Simulation summary

According to LAK on r2SCAN geometries, β-Ga2O3 (C2/m) with Pb on 8.33% of the Ga sites (3.2×10²¹ cm⁻³) (periodic array of neutral dopants, site beside 6 O, at the undoped r2SCAN lattice, site symmetry m, no spin-orbit coupling) (remark: not checked against measurements; its carriers are neither clearly free nor bound) has a calculated mean energy of the minority-spin impurity band in the gap (above the valence band edge) of 3.14 eV, a calculated bottom of the minority-spin impurity band in the gap (above the valence band edge) of 2.34 eV, a calculated top of the minority-spin impurity band in the gap (above the valence band edge) of 3.39 eV, a filling of the minority-spin impurity band in the gap of 2 %, a share on Pb of the minority-spin impurity band in the gap of 39 % and a share on Pb's neighbors of the minority-spin impurity band in the gap of 48 %.
According to LAK on r2SCAN geometries, AlN (space group P6_3mc) doped with 6.7×10²⁰ cm⁻³ of Te replacing 1.39% of the N atoms (dopants neutral and periodically arranged, cell fixed at undoped r2SCAN, Wyckoff site symmetry m, no SOC) (remark: not checked against measurements) has a calculated mean energy of the minority-spin impurity band in the gap (above the valence band edge) of 0.70 eV, a calculated bottom of the minority-spin impurity band in the gap (above the valence band edge) of 0.48 eV, a calculated top of the minority-spin impurity band in the gap (above the valence band edge) of 0.93 eV, a filling of the minority-spin impurity band in the gap of 100 %, a share on Te of the minority-spin impurity band in the gap of 39 % and a share on Te's neighbors of the minority-spin impurity band in the gap of 7 %.